Calculated properties

polar o-phase (Pca21) ZrO2 (100) film with 6 layers of metal ions and vacuum on both sides, polar axis c, 1×2 cell, bare, doped with 1 Ba for Zr and 1 O vacancy per 51 Å² cell, dopants in the outermost cation layer
functional: r2SCAN+rVV10
remark: not checked against measurements; the doped film is only metastable
solution energy (taking up rock-salt BaO and giving off monoclinic ZrO2): -1.162 eV per Ba
change on doping in the vacuum-level step (face near the dopants minus far face): -1.75 eV